Computed values

Calculations on B$_\text{O}$ in m-hafnia (4e site, 3 Hf + 1 O neighbors, mean distance 2.19 Å) with DFT-r2SCAN yield a number of unpaired electrons per defect of charge +5 of 0.0, a number of unpaired electrons per defect of charge +3 of 0.0, a number of unpaired electrons per defect of charge +1 of 0.0, a number of unpaired electrons per defect of charge 0 of 1, a number of unpaired electrons per defect of charge -1 of 0.0 and a number of unpaired electrons per defect of charge -2 of 1. Calculations on Al$_\text{i}$ in HZO (HfZrO$_{4}$) in P2$_{1}$, No. 4 (ordered phase of the alloy) with DFT-r2SCAN (remark: the spin is unsure; a lower state may be missing) yield a number of unpaired electrons per defect of charge +3 of 0.0, a number of unpaired electrons per defect of charge +2 of 1, a number of unpaired electrons per defect of charge +1 of 0.0, a number of unpaired electrons per defect of charge 0 of 1, a number of unpaired electrons per defect of charge -1 of 0.0 and a local magnetic moment on the Al atom in charge state 0, within its PAW sphere of 0.02 μ_B. Calculations on Ni$_\text{In}$ in Al7 In1 N8 in Cm, No. 8 (ordered phase of the alloy) with DFT-r2SCAN yield a number of unpaired electrons per defect of charge +2 of 1, a number of unpaired electrons per defect of charge +1 of 2, a number of unpaired electrons per defect of charge 0 of 3, a number of unpaired electrons per defect of charge -1 of 2, a local magnetic moment on the Ni atom in charge state +2, within its PAW sphere of 0.69 μ_B and a local magnetic moment on the Ni atom in charge state +1, within its PAW sphere of 1.29 μ_B. With r2SCAN+rVV10, we obtain for Al$_\text{i}$ in greenockite (cadmium sulphide) (remark: the spin is unsure; a lower state may be missing; the guest may have taken a host atom's site) a number of unpaired electrons per defect of charge +3 of 0.0, a number of unpaired electrons per defect of charge +2 of 1, a number of unpaired electrons per defect of charge +1 of 0.0 and a local magnetic moment on the Al atom in charge state +2, within its PAW sphere of 0.00 μ_B. With DFT-r2SCAN, we obtain for interstitial Pt in C in Fd-3m (remark: the spin is unsure; a lower state may be missing) a number of unpaired electrons per defect of charge +2 of 0.0, a number of unpaired electrons per defect of charge +1 of 1, a number of unpaired electrons per defect of charge 0 of 2, a number of unpaired electrons per defect of charge -1 of 1, a local magnetic moment on the Pt atom in charge state +1, within its PAW sphere of 0.09 μ_B and a local magnetic moment on the Pt atom in charge state 0, within its PAW sphere of 0.47 μ_B. Calculations on Mo$_\text{In}$ in zinc-blende indium(III) arsenide in F$\bar{4}$3m, No. 216 with r2SCAN+rVV10 (remark: the spin is unsure) yield a number of unpaired electrons per defect of charge +1 of 2 and a local magnetic moment on the Mo atom in charge state +1, within its PAW sphere of 1.66 μ_B. With r2SCAN+rVV10, we obtain for Co$_\text{i}$ in 2H-tungsten diselenide in P6$_{3}$/mmc, No. 194 (remark: a lower state may be missing) a number of unpaired electrons per defect of charge +1 of 2, a number of unpaired electrons per defect of charge 0 of 1, a number of unpaired electrons per defect of charge -1 of 0.0, a local magnetic moment on the Co atom in charge state +1, within its PAW sphere of 1.66 μ_B and a local magnetic moment on the Co atom in charge state 0, within its PAW sphere of 0.91 μ_B. With DFT-r2SCAN, we obtain for Y on Si's site in α-quartz SiO2 in P3221 a number of unpaired electrons per defect of charge +1 of 0.0, a number of unpaired electrons per defect of charge 0 of 1 and a number of unpaired electrons per defect of charge -1 of 0.0. Calculations on Ir$_\text{Y}$ in bixbyite yttria (Wyckoff 8a site, 6-fold coordinated by O, mean neighbour distance 2.28 Å) with DFT-r2SCAN (remark: the spin is unsure) yield a number of unpaired electrons per defect of charge +3 of 3, a number of unpaired electrons per defect of charge +2 of 2, a number of unpaired electrons per defect of charge +1 of 1, a number of unpaired electrons per defect of charge 0 of 0.0, a number of unpaired electrons per defect of charge -1 of 1 and a number of unpaired electrons per defect of charge -2 of 0.0. With DFT-r2SCAN, we obtain for interstitial Ag in wurtzite AlN in P63mc (remark: the spin is unsure; a lower state may be missing) a number of unpaired electrons per defect of charge +2 of 1, a number of unpaired electrons per defect of charge +1 of 0.0, a number of unpaired electrons per defect of charge 0 of 1 and a number of unpaired electrons per defect of charge -1 of 0.0. With DFT-r2SCAN, we obtain for Cr$_\text{i}$ in zinc-blende gallium(III) phosphide in F$\bar{4}$3m, No. 216 (remark: a lower state may be missing) a number of unpaired electrons per defect of charge +2 of 4, a number of unpaired electrons per defect of charge +1 of 5, a number of unpaired electrons per defect of charge 0 of 4, a number of unpaired electrons per defect of charge -1 of 3, a local magnetic moment on the Cr atom in charge state +2, within its PAW sphere of 3.21 μ_B and a local magnetic moment on the Cr atom in charge state +1, within its PAW sphere of 3.44 μ_B. With DFT-r2SCAN, we obtain for Ga on Ge's site in α-quartz GeO2 in P3121 (remark: the spin is unsure) a number of unpaired electrons per defect of charge +3 of 2, a number of unpaired electrons per defect of charge 0 of 1, a number of unpaired electrons per defect of charge -1 of 0.0 and a local magnetic moment on the Ga atom in charge state +3, within its PAW sphere of 0.00 μ_B. With DFT-r2SCAN, we obtain for In$_\text{Li}$ in ferroelectric lithium tantalate in R3c, No. 161 a number of unpaired electrons per defect of charge +2 of 0.0, a number of unpaired electrons per defect of charge +1 of 1 and a number of unpaired electrons per defect of charge 0 of 0.0. Calculations on S$_\text{N}$ in h-boron nitride in P6$_{3}$/mmc, No. 194 with r2SCAN+rVV10 yield a number of unpaired electrons per defect of charge +1 of 0.0, a number of unpaired electrons per defect of charge 0 of 1, a number of unpaired electrons per defect of charge -1 of 0.0 and a local magnetic moment on the S atom in charge state 0, within its PAW sphere of 0.03 μ_B. Calculations on Zr on Ge's site in α-GeSe in Pnma with r2SCAN+rVV10 (remark: the spin is unsure) yield a number of unpaired electrons per defect of charge +2 of 0.0, a number of unpaired electrons per defect of charge +1 of 1 and a local magnetic moment on the Zr atom in charge state +1, within its PAW sphere of 0.55 μ_B. Calculations on Fe$_\text{i}$ in romarchite (stannous oxide) with r2SCAN+rVV10 (remark: a lower state may be missing) yield a number of unpaired electrons per defect of charge +1 of 3 and a local magnetic moment on the Fe atom in charge state +1, within its PAW sphere of 2.62 μ_B.